Calculated properties

We ran r²SCAN on a neutral vacant O site in In7GaO12 [C2/c, monoclinic] (O-rich) and found that its defect formation enthalpy ΔHf is 4.0 eV.
When a neutral vacant Ag site in YAgSe [Pnma, orthorhombic] (Ag-rich) is calculated with r2SCAN+rVV10, the defect formation enthalpy ΔHf is 0.9 eV.
When a neutral vacant S site in La2Pd2S5 [P42/m, tetragonal] (S-rich) is calculated with r2SCAN+rVV10, the defect formation enthalpy ΔHf is 2.5 eV.
We ran r²SCAN on a neutral N vacancy in Be4TiN4 [C2/c] (N-rich) and found that its defect formation enthalpy ΔHf is 3.6 eV.